Simulation summary

[PET-MAD-S 1.6 (machine-learned potential)] Zr6Si2P in P-62m, #189: bulk modulus = 113 GPa